Bi2Ge2S5 (P-3m1)
functional: r2SCAN
shear modulus: 19 GPa
Young's modulus: 46 GPa

ThZr2Fe9 (R-3m)
functional: r2SCAN
shear modulus: 78 GPa
Young's modulus: 196 GPa

Sc2Fe3Si (scandium iron silicide) (P63/mmc)
functional: r2SCAN
shear modulus: 90 GPa
Young's modulus: 217 GPa

TmRuZn intermetallic (Pnma)
functional: r2SCAN
shear modulus: 33 GPa
Young's modulus: 91 GPa

Sr6CaZr(BO3)6 (R-3)
functional: r2SCAN
shear modulus: 42 GPa
Young's modulus: 104 GPa

TaNb (Cmmm)
functional: r2SCAN
shear modulus: 49 GPa
Young's modulus: 136 GPa

Nb4SiB (P4/mcc)
functional: r2SCAN
shear modulus: 135 GPa
Young's modulus: 335 GPa

double perovskite Ba2YSbO6
functional: r2SCAN
shear modulus: 86 GPa
Young's modulus: 216 GPa

La5IrSe4 (lanthanum iridium selenide) (I4/m)
functional: r2SCAN
shear modulus: 27 GPa
Young's modulus: 70 GPa

DyMn2O6 (P-31m)
functional: r2SCAN
shear modulus: 62 GPa
Young's modulus: 166 GPa

HfZr2N3 (hafnium zirconium nitride) (P-3m1)
functional: r2SCAN
shear modulus: 161 GPa
Young's modulus: 403 GPa

SrMg9Ag2 intermetallic (I41/amd)
functional: r2SCAN
shear modulus: 23 GPa
Young's modulus: 58 GPa